First-principles data

With HSE06 ΔSCF on r2SCAN+rVV10 geometries, we obtain for a surface Hf atom (bonded to 4 O, and to C of the adsorbate; 0.8 Å below the adsorbate-free surface's top heavy atom) beside reacted AlEt3 (split into C4H10Al (on Hf and O) and C2H5 (on Hf)) on clean m-HfO2(001) (coverage 0.95 per nm²) (remark: its lab check passed, but had no case like this; the surface is metastable, as it has a lower form; other products may be lower; less sure for a transition metal in a compound) a Hf 4f7/2 core-level shift with respect to the substrate line of -0.35 eV.